{"formula": "Zn6MgTe7", "sg": "R3m, #160", "case": "under biaxial strain of +2.25% in the (11-20) plane, other dimensions fixed", "xc": "r2SCAN meta-GGA", "hole mass (harmonic mean over directions) [m_e]": 0.263, "energy relative to the unstrained cell [meV/atom]": 9.659, "mean in-plane stress, positive in tension [GPa]": 2.409}
{"formula": "SbPbF7", "sg": "P-1, #2", "case": "P = 4 GPa", "xc": "rVV10", "remark": "doubtful", "hole mass (harmonic mean over directions) [m_e]": 2.930}